We ran HSE06 on S on Si's site next to a vacancy of Si in diamond cubic Si (Fd-3m) (charge +1, spin 1/2, about Cs symmetry, nucleus: S with 3 Si at 2.31 to 2.32 Å, part of the defect, 4.03 Å from the atom with the most spin) (remark: rough, as it's sensitive to the k-mesh; the isotropic part lacks core polarization) and found that its ³³S A-tensor eigenvalue with the smallest absolute value is 1.41 MHz, its principal component of A(³³S) with the second-largest magnitude is 1.52 MHz and its largest-magnitude principal value of the ³³S hyperfine tensor is 2.37 MHz.